Calculated properties

According to rev-vdW-DF2, SiCl$_3$N(CH$_3$)$_2$(ads) on CoSi$_2$(111) with Si termination has a d_C–N of the adsorbed species of 1.47 Å, a d_N–Si of the adsorbed species of 1.73 Å and a longest silicon-chlorine bond length in the adsorbate of 2.06 Å.
At the rev-vdW-DF2 level, Mo(CH3C(CH2)(CH3)N) adsorbed on Si-terminated hexagonal MoSi2(10-11) shows a d_C–N of the adsorbed species of 1.52 Å.
At the rev-vdW-DF2 level, Al-terminated Al$_3$Ta(110) slab carrying adsorbed Ta(CH$_3$C(CH$_2$)(CH$_3$)N) shows a d_C–N of the adsorbed species of 1.47 Å.
At the rev-vdW-DF2 level, Al(N(CH3)2)Br2 adsorbed on Al-terminated Al3Ti(110) shows a d_C–N of the adsorbed species of 1.48 Å.
At the rev-vdW-DF2 level, CH2NH adsorbed on Al/Co-terminated CoAl(110) shows a d_C–N of the adsorbed species of 1.41 Å and a d_N–H of the adsorbed species of 1.02 Å.
At the rev-vdW-DF2 level, CCHN adsorbed on Al/Ni-terminated NiAl(110) shows a d_C–N of the adsorbed species of 1.39 Å.
According to rev-vdW-DF2, SiCl3N(CH3)2 adsorbed on Si-terminated ZrSi2(021) (axes c < a < b) has a d_C–N of the adsorbed species of 1.47 Å, a d_N–Si of the adsorbed species of 1.72 Å and a longest silicon-chlorine bond length in the adsorbate of 2.06 Å.